Computed values

formula	symmetry	case	functional	remark	result	expt.
As4O5	#11	-	MS0	-	mean electron effective mass 0.60 m_e	-
RbBa2TaO5	Immm	+1.6% biaxial strain in the (010) plane, other dimensions held	PBEsol	without LO-TO splitting	highest zone-center phonon frequency 654 cm-1	-
cadmium(II) selenide (CdSe)	#136	-	HSE06	-	calculated band gap 1.68 eV	CdSe (hexagonal, P63mc): band gap 1.7 eV
ordered PbS0.4Se0.6	#139	-	PET-OMAD-S (machine-learned potential)	-	shear modulus (Hill average) 22.73 GPa; Young's modulus (Hill average) 59.13 GPa; elastic constant C11 79.91 GPa; elastic constant C12 58.12 GPa; elastic constant C13 10.06 GPa; elastic constant C33 128.1 GPa	-